Neutral B_{i} in Au5InGe (P4/mmm) (28 atoms per supercell) was studied in PBEsol, where its density of states within about 0.4 eV of the Fermi level equals 0.320 states/eV per atom.